Computed values

crystal & symmetry & case & theory & remark & result \\
\hline
alpha-germanium selenide & Pnma & $\mathrm{Zn_{Ge}}$ & DD-RSH-CAM & a charge may not be stable & transition level below conduction band (0/-2) 0.08 eV \\
single hafnium adatom at the B-type step edge, with its triangular microfacet, on ruthenium (0001) & - & - & r2SCAN+rVV10 & the program warned about an electronic state; the slab's magnetism may be an artefact & energy at the step's foot relative to the terrace -0.747 eV \\
reaction MoH2Cp2* → MoH2(cyclo[CCHCHCHCH])(Cp)* + H* on Si-terminated tetragonal MoSi2(112) precovered with 6.1 Cl per nm² & - & lateral cell area: 1.65 nm² & rev-vdW-DF2 & the surface itself rearranges; the layer rearranges into a higher form than its reference, and a lower one may exist; the search may have missed a lower arrangement of the layer; may include a further rebuilding of the surface & C-H distance in the transition state (breaking bond) 1.64 Å; magnitude of the transition state's imaginary frequency (rigid slab) 675 cm-1; net Bader charge on the adsorbate in the transition state -0.62 e; zero-point correction to the forward barrier -0.23 eV \\
HfO2 & Pca21 & F on O's site next to La on Hf's site, charge +1, spin 1/2, on the O site with 3 Hf at a mean 2.10 Å, about C1 symmetry, nucleus: O with 3 Hf at 2.03 to 2.14 Å, 4.54 Å from the atom with the most spin & r2SCAN on HSE06 geometries & a lower, rearranged state exists; the electron may be partly the host's own; in a test radical the isotropic part was over 25% off the all-electron value & isotropic ¹⁷O hyperfine coupling a -4.29 MHz; axial ¹⁷O hyperfine coupling b (A∥ = a + 2b) -4.74 MHz \\
reaction Si2H6* → 2 SiH3* on Si-terminated IrSi(011) (axes b < a < c) precovered with 5.1 F per nm² & - & lateral cell area: 1.57 nm² & r2SCAN+rVV10//rev-vdW-DF2 & the same calculation in rev-vdW-DF2 missed its lab check on clean surfaces' barriers; an adsorbed state may be short-lived; it may split as it lands; only an estimate, as no saddle converged; further bonds break past the saddle & activation barrier from the adsorbed reactant 0.64 eV \\
a-Ga-Zn-O (cation ratio Ga:Zn = 2:1) & - & Ga atom (bonded to 4 O at 1.80 to 1.91 Å), quenched sample no. 3, free of defects & HSE06 on r2SCAN geometries & such values missed their lab check; a learned potential made the glass & quadrupole coupling C_Q of ⁷¹Ga -20.8 MHz \\
WSi2 & I4/mmm & interstitial He, most stable site, He next to 4 Si, He taken from He gas & r2SCAN+rVV10 on rescaled r2SCAN geometries & not checked against measurements & solution energy (without zero-point energy) 5.83 eV; solution energy (with zero-point energy from r2SCAN) 5.98 eV \\
diffusion of the interstitial Al along the Σ13 (510)[001] symmetric tilt grain boundary in rock-salt TiN & - & - & RPBE & not checked against measurements; a path might leave an antisite behind & migration barrier (along [1-50]) 6.78 eV; migration barrier in the easiest direction minus the bulk's -1.23 eV; migration barrier in the easiest direction minus the bulk's, plus the segregation energy -8.75 eV \\
F-covered RuAl(110) (1.0 F/nm² on the terrace) & - & etch step *RuF4 + *F → RuF5(g) (the Ru is an adatom, and takes F from the terrace), A = 1.00 nm² per surface cell & r2SCAN+rVV10 & not checked against measurements; its electronic state is in doubt; r2SCAN+rVV10's magnetism here may be an artefact; the open-shell product is less sure & reaction energy (to the separated products) 6.61 eV; desorption energy of the gaseous product (from its lowest adsorbed form found) 5.48 eV \\
excess oxygen atom in a-Ta$_{2}$N & - & averaged over cells & r2SCAN & not checked against measurements; the glass itself settled at a site, which makes this unsure; a most stable site has a host atom moved to another place, and a lower one may have been missed; a cell of the glass isn't fully settled; the settled glass's own saddles weren't calculated, which makes the barrier unsure; a learned potential made the glass & zero-point correction to the activation energy of diffusion 0.00 eV \\
antiferrodistortive strontium titanate & - & $\mathrm{Cr_{Ti}}$, spin magnetic moments of 2 and 3 μB in charge states 0 and -1, respectively & HISS & the carrier changes its orbital on the way; depends on the cell's size; may include a distortion of the host itself; such barriers missed their lab check, and real ones can be far lower & classical capture barrier from the configuration-coordinate curves (electron capture at charge 0) 0.33 eV; Marcus capture barrier (electron capture at charge 0) 0.41 eV; Marcus capture barrier (hole capture at charge -1) 0.00 eV \\
AlSb (aluminum antimonide) & F-43m & V_Sb defect at the 30° Shockley partial with Sb core, Burgers vector 1/6⟨112⟩, line along ⟨110⟩, glide plane (111), core structure: glide set, with its core atoms paired along the line, one defect per 17.5 Å of line & dielectric-dependent r2SCAN hybrid on r2SCAN geometries & the same calculation in r2SCAN missed its lab check in Si; includes the potential of a charged line, which depends on the cell & binding energy to the dislocation (positive if they attract, charge -1) 1.87 eV \\
gas-phase dissociative electron attachment e⁻ + BMe2(dmae) → BMe2 + dmae⁻ & - & dmae: 2-dimethylaminoethoxo & CCSD(T)//ωB97X-D3(BJ) & not checked against measurements & thermochemical threshold energy at 0 K 4.26 eV \\
dissociation of [VO(C$_{6}$H$_{7}$O$_{7}$)(OH)(H$_{2}$O)]⁺ into [VO(C$_{6}$H$_{6}$O$_{7}$)(OH)(H$_{2}$O)] and H⁺ in aqueous solution & - & ligand, in any protonation state: citrate & ωB97M-V/SMD//B3LYP-D4 with 12 explicit outer waters & this method missed its lab check; the method's mean absolute error on like measurements is 1.6 log units & pKa at 25 °C -1.9; standard Gibbs energy of reaction at 25 °C -11.0 kJ/mol \\
bare (110)-oriented molybdenum surface & - & surface Mo atom (bonded to 10 Mo, and to Hf of the adsorbate; level with the adsorbate-free surface's top heavy atom; one of 2 alike) beside intact adsorbed HfCp(NMe2)3, surface coverage 0.89 nm⁻² & RPBE ΔSCF on r2SCAN+rVV10 geometries & its lab check passed, but had no case like this; partly dissociated, with a bond stretched by over 18% & core-level Mo 3d5/2 binding energy (from the Fermi level, calibrated to one measured line) 227.49 eV; core-level Mo 3d5/2 binding-energy shift (relative to the substrate's own line) -0.40 eV \\
reactant complex of the gas-phase silylation Cu(iPr-amd) + Si2Cl6 → Cu(SiCl3) + SiCl3N(C(CH3)(NCH(CH3)2))(CH(CH3)2) & - & singlet; iPr-amd: N,N'-diisopropylacetamidinate & ωB97X-D3(BJ) & - & Cu-N distance (bond that the reaction breaks) 1.95 Å; Cu-N Mayer bond order (bond that the reaction breaks) 0.54; Si-Si distance (bond that the reaction breaks) 2.41 Å; Si-Si Mayer bond order (bond that the reaction breaks) 0.86; Cu-Si distance (bond that the reaction forms) 2.98 Å; Cu-Si Mayer bond order (bond that the reaction forms) 0.05 \\